Calculated properties

When an N atom (bonded to 3 Si at 1.68 to 1.82 Å; 2.8 Å from the defect's centre; 6.6 Å into the amorphous Si3N4 from the interface) at an N dangling bond (backed by two Si) (charge -1; 5.1 Å into the amorphous Si3N4 from the interface) in a stack of SiO2 on the Si3N4 substrate in model 2 is calculated with PBEsol ΔSCF on HSE06 geometries (remark: atoms' shifts narrowly missed their lab check; one small model of the interface), the core-level N 1s binding-energy shift (relative to the same atom without the defect) is -0.84 eV, the initial-state part of the N 1s shift (relative to the same atom without the defect) is -0.82 eV and the final-state (screening) part of the N 1s shift (relative to the same atom without the defect) is -0.02 eV.

When an N atom (in Br2H2HfN; bonded to 2 H and Hf; accepting an H bond from O) of the adsorbed product of the step O-HfBr3* + NH3 → O-HfBr2(NH2)* + HBr (earlier: HfBr4 binds at O-H and loses Br as HBr) on SiO2(101) (α-cristobalite, single SiOH: 4.9 nm⁻²) (θ = 0.61 nm⁻²) is calculated with PBEsol ΔSCF on r2SCAN+rVV10 geometries (remark: not checked against measurements; the product may have lower forms), the core-level N 1s binding-energy shift (relative to N bonded to 3 H in gaseous NH3) is -1.59 eV.

When an N atom (bonded to 2 C and Hf, and to Ru of the surface) of intact adsorbed HfCp(NMe2)3 on (2×2)-O_hcp/Ru(0001) at θ_O = 0.25 (θ = 0.99 nm⁻²) is calculated with r2SCAN ΔSCF on r2SCAN+rVV10 geometries (remark: not checked against measurements), the core-level N 1s binding-energy shift (relative to N bonded to 2 C and Hf in gaseous HfCp(NMe2)3, after adding the adsorbate-free surface's work function) is 0.29 eV, the initial-state part of the N 1s shift (relative to N bonded to 2 C and Hf in gaseous HfCp(NMe2)3, after adding the adsorbate-free surface's work function) is 2.66 eV and the final-state (screening) part of the N 1s shift (relative to N bonded to 2 C and Hf in gaseous HfCp(NMe2)3, after adding the adsorbate-free surface's work function) is -2.37 eV.

We ran HSE06 ΔSCF on r2SCAN geometries on a N-site vacancy in beta-Si3N4 (charge +1, on the N site with 3 Si at 1.73 Å, atom: N with 3 Si at 1.72 to 1.75 Å, 2.8 Å from the defect) (remark: such values missed their lab check) and found that its core-level N 1s binding-energy shift (relative to the same site in the perfect crystal) is 0.62 eV and its core-level N 1s binding-energy shift (relative to the mean over N's sites in the perfect crystal) is 0.72 eV.